compound	system	method	quadrupole coupling eQVzz/h of ⁷⁵As [MHz]	net spin on the atom (in its Voronoi cell) [electrons]
cubic gallium monoarsenide	Ti in an interstitial position, charge +2, spin 1, about C3v symmetry, nucleus: As with 4 Ga at 2.38 to 2.47 Å, 5.05 Å from the atom with the most spin, mean of 3 alike	PBEsol on HSE06 geometries	49.5	0.000